- trigonal BaMnP2S8 [P-3, #147], Si substitutional on P, 1 in 6: PBEsol+DMFT largest lasting moment of a d shell in the paramagnet 3.280 μB, largest instantaneous moment of a d shell 3.505 μB
- trigonal WCo4Al [P-3m1, #164], (10-10) face, 8.0 Å film: MACE-MPA-0 (machine-learned potential) surface energy 2.2 J/m²
- Zr4RuAlC2 [P-6m2], (11-20) surface, 4.9 Å film: PBEsol surface energy 2.3 J/m²
- orthorhombic MgY3Ir2RhZn2 [Amm2, #38], neutral Zn-on-Rh antisite defect, 36-atom cell, from the pure elements: r2SCAN defect formation energy 1.3 eV
- Nb2C [P-3m1], Hf substituting for Nb, 1 in 18: PBEsol density of states within about 0.4 eV of the Fermi level 0.531 states/eV per atom
- monoclinic nickel(II) tungstate [P2/c, #13], H substitutional on O (next to 1 Ni and 2 W), 6.25% H: PBEsol+DMFT (remark: not the ground state) largest lasting moment of a d shell in the paramagnet 1.838 μB, largest instantaneous moment of a d shell 1.890 μB
- rhombohedral TiAlBr6 [R-3, #148]: PBEsol volume 25 Å³ per atom
- Sc4Sb3Te [Cmmm], neutral B interstitial, 32-atom cell: r2SCAN largest shift of a host atom 0.332 Å
- UFeC2 [P4/nmm], Lu substituting for U, 1 in 8: r2SCAN substitution energy -0.3 eV
- monoclinic Ag5Al7 [Pm, #6], neutral Ag vacancy (site 2 of 5), 24-atom cell, Al-rich: PBEsol+D3(BJ) (remark: doubtful: it includes the strain energy of another functional's geometry) defect formation energy 1.1 eV
- orthorhombic Ba3MgGe2 [Ibam, #72]: HSE12+SOC calculated band gap 0.7 eV
- trigonal KAg3CdC6N6 [P312, #149], neutral N vacancy, 34-atom cell: HSEsol (remark: doubtful) calculated widest gap near the Fermi level 1.583 eV
- hexagonal Zr2N2Se [P6_3/mmc, #194], (10-11) face, 9.2 Å film: HSE06 calculated band gap 1.9 eV
- In7P4As3 [Cm]: AK13 calculated widest gap near the Fermi level 1.162 eV, calculated gap between filled and empty levels 1.162 eV
- post-perovskite MgGeO3 [Cmcm], Co substituting for Ge, 1 in 6: r2SCAN (remark: doubtful: the cell isn't fully relaxed) net spin moment of the cell 1 μB, largest spin moment on one atom 0.782 μB
- tetragonal diplatinum silicide [I4/mmm, #139], Ag substitutional on Pt, 1 in 16: HSE06 density of states within about 0.4 eV of the Fermi level 0.206 states/eV per atom
- MgZrNi2 [Amm2], (010) surface, 5.0 Å film: PBEsol+DMFT calculated band gap 0.0 eV
- tetragonal TaRuRhGa [I-4m2, #119], (100) face, 4.1 Å film: HSE06 (remark: doubtful: it includes the strain energy of another functional's geometry) surface energy 2.5 J/m²
- triclinic ordered Sn0.2Ge0.4Si0.4 [P1, #1]: GFN1-xTB (tight binding) energy of mixing from Ge3Si2 and Sn3Si2 in the Imm2 structure -117.3 meV/atom
- orthorhombic Sn5BiSb4 [Fmmm, #69], In substitutional on Sn (next to 1 Bi and 5 Sb), 1 in 15: r²SCAN+SOC (remark: doubtful: it includes the strain energy of another functional's geometry) substitution energy -0.2 eV
- WAl4 [Cm], In substituting for Al (site 2 of 7), 1 in 24: optB88-vdW density of states within about 0.4 eV of the Fermi level 0.329 states/eV per atom
- orthorhombic Ag7In2Ga2Sn [Cmmm, #65], Pt substitutional on Ag (next to 8 Ag and 4 Sn), 1 in 14: HSE12s density of states within about 0.4 eV of the Fermi level 0.273 states/eV per atom
- chalcopyrite zinc tin antimonide, Li substitutional on Zn, 1 in 8: MACE-MPA-0 (machine-learned potential) substitution energy -0.3 eV
- trigonal Ba3Zr2PbO9 [P-3m1, #164], Ta substitutional on Zr, 1 in 6: PBEsol (remark: doubtful) net spin moment of the cell 0.395 μB, largest spin moment on one atom 0.027 μB
- triclinic Pd2BiO4 [P-1, #2]: TM density of states within about 0.4 eV of the Fermi level 0.224 states/eV per atom
- AuO [I41/a], (110) surface, 12.0 Å film: r2SCAN mean distance to the nearest neighbour 2.018 Å, distance between the film's outermost nuclei 10.59 Å, shortest distance between two atoms 1.955 Å
- tetragonal Sc5GeTe4 [I4/m, #87], (100) face, 9.1 Å film: r2SCAN density of states within about 0.2 eV of the Fermi level 0.615 states/eV per atom
- anti-CdI2-type tantalum hemicarbide, Bi substitutional on Ta, 1 in 18: LDA (remark: doubtful: it includes the strain energy of another functional's geometry) substitution energy 5.3 eV
- triclinic Cd3In2GeO8 [P1, #1], Ga substitutional on Cd (site 1 of 3), 1 in 6: LDA (remark: doubtful: it includes the strain energy of another functional's geometry) substitution energy -2.1 eV
- stibnite (antimony sulfide), Re substitutional on Sb (5-fold site), 1 in 16: vdW-DF (remark: doubtful: it includes the strain energy of another functional's geometry) substitution energy 1.6 eV
- triclinic VS2N3Cl2 [P-1, #2], neutral N vacancy (next to 2 S), 32-atom cell: LDA calculated gap between filled and empty levels 0.047 eV
- monoclinic Pt7Ag5 [C2/m, #12], (001) face, 6.9 Å film: r2SCAN surface energy 1.4 J/m²